CCN* → CN* + C* on Al-terminated θ-CuAl2(001) by harmonic transition-state theory on rev-vdW-DF2 (remark: this method missed its lab check on barriers; the surface itself rearranges; a lower minimum than the products' lies just after the saddle) → common logarithm of the rate constant of the back reaction in s⁻¹ per site, at 300 °C and unit coverages 3.6